DFT results

formula, theory, remark, mass density (ρ) [g/cm^3]
amorphous In13Se87, r2SCAN+rVV10, a learned potential made the glass, 4.67